Compound	Space group	Case	Method	Remark	Result
MoPt2-type WPt2	-	bismuth dopant on a tungsten site, 1 out of 9	PBEsol	-	substitution energy 2.49 eV
Sc5Al3N8	P-4	neutral N vacancy (next to 2 Al and 2 Sc), 32-atom cell	r2SCAN+D3(BJ)	-	cell spin magnetic moment 1 Bohr magnetons; largest single-site spin moment (m_max) 0.087 Bohr magnetons
triclinic Mo4S4Se3Te	P1, #1	arsenic dopant on a sulfur site (site 1 of 4), 1 out of 8	r2SCAN+D3(BJ)	-	calculated E_gap (HOMO-LUMO) 0.000 eV
monoclinic Mn4CuO8(100) surface	C2/m, #12	film 3.8 angstroms in thickness	PBEsol+DMFT	-	maximum long-time d-shell magnetic moment in the paramagnetic phase 3.864 Bohr magnetons; maximum short-time (τ = 0) d-shell moment 3.988 Bohr magnetons
monoclinic MoWNi8	P2/m, #10	-	r2SCAN+rVV10	-	total magnetic moment per atom 0.50 μB per atom
cubic Al4SbP3	P-43m, #215	-	PET-MAD-S 1.6 (machine-learned potential)	-	compression modulus 68 GPa
BiF3	Cmcm	(100) surface, 9.5 Å film	HSE06	-	E_vac − E_VBM 8.02 eV
brownmillerite-type dicalcium aluminate	-	zinc dopant on a calcium site, 1 out of 8	evGW0@r2SCAN	-	calculated largest gap near E_F 5.700 eV; calculated E_gap (HOMO-LUMO) 5.700 eV
tetragonal W3Cr2(001) surface	P4/mmm, #123	film 7.6 angstroms in thickness	HSEsol	-	calculated E_g 0.00 eV
tetragonal NbPt12Al3	P4/mmm, #123	indium dopant on an aluminum site (site 2 of 2), 1 out of 6	PBEsol	-	electronic DOS in a window of about ±0.4 eV centered on the Fermi energy 0.459 states/eV per atom
hexagonal Pt2B	P63/mmc, #194	iridium dopant on a platinum site, 1 out of 16	r2SCAN	-	a-axis length 2.912 Å; cell length c 10.38 Å; average nearest-neighbor distance at the 3-coordinate dopant site 2.140 Å; relative variation of the volume per atom -0.658 %
orthorhombic Hf2IrPd(001) surface	Cmcm, #63	film 8.6 angstroms in thickness	N12	-	electronic DOS in a window of about ±0.2 eV centered on the Fermi energy 0.720 states/eV per atom
trigonal Nb2TiSiC4	P3m1, #156	-	r2SCAN	-	a-axis length 3.334 Å; cell length c 10.74 Å
In4Se3S2	C2/m	Si substituting for In (next to 3 S and 3 Se), 1 in 12	HSE06	-	electronic DOS in a window of about ±0.4 eV centered on the Fermi energy 0.174 states/eV per atom
orthorhombic BaMo2F8(010) surface	Immm, #71	film 4.2 angstroms in thickness	r2SCAN+D3(BJ)	not the ground state	surface formation energy 0.23 J m⁻²
trigonal Mg2Al2Se3Te2	P-3m1, #164	-	GAM	-	average high-frequency dielectric constant 6.561; zero-frequency electronic refractive index (directional average) 2.561; birefringence Δn (n_e − n_o) -0.137